Computed values

ordered Sn0.5Ge0.5Se0.375S0.125Te0.5 [Cm]
functional: rev-vdW-DF2
formation enthalpy: -0.3 eV/atom

Cu4MnTeSe3 [Cm]
functional: DFT (r2SCAN)
formation enthalpy: -0.3 eV/atom

ordered Cu2Zn0.5Cd0.5SiS2Se2 [P1]
functional: DFT (r2SCAN)
formation enthalpy: -0.6 eV/atom

Mg2CuInS4 [I-42m]
functional: DFT (r2SCAN)
formation enthalpy: -1.1 eV/atom